Computed values

Formula	Space group	System	Theory	Remark	Result
BaTiO₃ (barium titanate)	C222₁, orthorhombic	Cs_Ba center (site 1 of 2), 1 in every 6 substituted	SOGGA	doubtful: it includes the strain energy of another functional's geometry	ΔE_sub 5.3 eV
BaPt2Cu2Au	Cccm	-	PET-OMAD-S (machine-learned potential)	-	isotropic aggregate VS 1.814 km/s; θD^el 229.5 K
Na₂CdSiSe₄	I4̄2m, tetragonal	-	PET-MAD-S 1.6 (machine-learned potential)	without LO-TO splitting	ω_max(Γ) 404 cm-1
Ti₆GaSi	P6̄m2, hexagonal	As_Si center, 1 in every 6 substituted	optB88-vdW	-	electronic density of states near the Fermi level (within about 0.4 eV) 1.044 states/eV per atom
LiCaSb	Pnma, orthorhombic	Sbᵢ× center, pure-element reservoirs, 24-atom supercell	BEEF-vdW	doubtful: it includes the strain energy of another functional's geometry	E_f 3.1 eV
La2In	Pnma	(001) surface, 9.8 Å film	r²SCAN	-	electronic density of states near the Fermi level (within about 0.2 eV) 1.069 states/eV per atom
In₄NPAs₂	Pm, monoclinic	Zn_In center (site 1 of 4), 1 in every 16 substituted	PBEsol	-	ΔE_sub 0.2 eV
GeSb₂SeTe₃	Pm, monoclinic	2D sheet, 1-layer-thick film	rev-vdW-DF2	doubtful	ionization potential (IP) 5.5 eV
LaCoPoO₆	P312, trigonal	(112̄0)-oriented surface, film 5.2 angstroms in thickness	HISS	-	maximum spin magnetic moment on a single atom 1.237 μB
BaAl₂Te₄	P4/nbm, tetragonal	(100)-oriented surface, film 12.7 angstroms in thickness	GW (G0W0@PBEsol)	-	calculated E_gap 3.3 eV
RhBr₃ (rhodium(III) bromide)	-	Te_Br center in a sheet, 1 in every 24 substituted	HSE06	-	a-axis lattice constant 6.370 Å; distance between the outermost atomic planes 2.924 Å; average of the 2 shortest interatomic distances from the doping site 2.540 Å; per-atom area change ΔA/A0 0.610 %
B11 TiAg	P4/nmm	In substituting for Ti, 1 in 16	SOGGA	doubtful: it includes the strain energy of another functional's geometry	ΔE_sub 0.1 eV
RhPt₄	R3̄m, rhombohedral	-	r²SCAN	-	mean atomic volume 15 A^3/atom
Pd5SnSe	P4/mmm	-	HSE06	-	electronic density of states near the Fermi level (within about 0.4 eV) 0.447 states/eV per atom
Ti₆Ir₅	Cmmm, orthorhombic	(010)-oriented surface, film 12.7 angstroms in thickness	PBEsol	-	electronic density of states near the Fermi level (within about 0.2 eV) 0.798 states/eV per atom
Pb₂CdSeTe₂	P3m1, trigonal	(112̄0)-oriented surface, film 10.9 angstroms in thickness	r2SCAN+rVV10+SOC	-	calculated E_gap 0.8 eV
Sr₂AuGe₃	Fmmm, orthorhombic	Ga_Ge center (site 2 of 2), 1 in every 12 substituted	HSE06	-	ΔE_sub 0.0 eV
geikielite (magnesium titanate)	R3̄, rhombohedral	Ca_Mg center, 1 in every 14 substituted	PBEsol+DMFT	-	largest long-lived d-shell local moment in the paramagnetic state 0.024 μB; largest instantaneous d-shell magnetic moment 1.171 μB
V₈Sn	I4/mmm, tetragonal	(101)-oriented surface, film 11.5 angstroms in thickness	N12	doubtful: it includes the strain energy of another functional's geometry	specific surface energy 2.4 J/m^2
CrTiHfN₃	P3m1, trigonal	(112̄0)-oriented surface, film 7.7 angstroms in thickness	PBEsol	not the ground state	electronic density of states near the Fermi level (within about 0.2 eV) 0.407 states/eV per atom; electron spin polarization in an energy window around EF 4.60 %; maximum spin magnetic moment on a single atom 2.203 μB
PtAuAl₄	P4/mmm, tetragonal	V_Al× center, 24-site supercell	PBEsol	-	electronic density of states near the Fermi level (within about 0.4 eV) 0.347 states/eV per atom
TiS₂ (titanium disulfide)	I4₁/amd, tetragonal	Sn_Ti center, 1 in every 8 substituted	r²SCAN	-	ΔE_sub 3.6 eV
SrPd₄Bi₂	-	(001)-cut slab, about 11 Å thick, orientation given in the ordered crystal's axes, with antimony in place of the outermost bismuth	HSE06	-	vacuum work function 4.0 eV
Ba2Cd	I4/mmm	(110) surface, 17.8 Å film	PBEsol+SOC	-	vacuum work function 2.6 eV